First-principles data

SnGeSi2O8 [P3] | SevenNet-l3i5 (machine-learned potential) (remark: doubtful: the cell and its end members may not have kept one structure) | enthalpy of mixing ΔH_mix from the P321 end members GeSiO4 and SnSiO4 -6.401 meV atom⁻¹